{"formula": "wurtzite GaN", "sg": "P63mc", "case": "Al on Ga's site next to Mn on Ga's site, charge 0, spin 2, about Cs symmetry, nucleus: Ga with 4 N at 1.94 to 1.98 Å, 3.16 Å from the atom with the most spin", "xc": "r2SCAN on HSE06 geometries", "⁶⁹Ga quadrupolar coupling constant C_Q [MHz]": 7.49, "Voronoi spin population of the atom [electrons]": 0.004}
{"formula": "β-Ga2O3", "case": "Be atom occupying a Ga lattice site, charge +1, spin 1, on the Ga site with 4 O at a mean 1.84 Å, about C1 symmetry, nucleus: Ga with 6 O at 1.92 to 2.15 Å, 2.15 Å from the atom with the most spin, mean of 2 alike", "xc": "HSE06", "remark": "a lower, rearranged state exists", "⁶⁹Ga quadrupolar coupling constant C_Q [MHz]": 27.0, "quadrupole asymmetry parameter": 0.22, "Voronoi spin population of the atom [electrons]": -0.006, "PAW-sphere s spin population of the atom [electrons]": -0.002, "spin-up minus spin-down p occupation in the atom's PAW sphere [electrons]": -0.004}